First-principles data

Within DFT-r2SCAN, In₂Ge [No. 147] is found to have a volume per atom of 25.5 Å³ per atom.

Within r2SCAN+U, YNiNbO5 [Pc] is found to have a volume per atom of 11.7 Å³ per atom.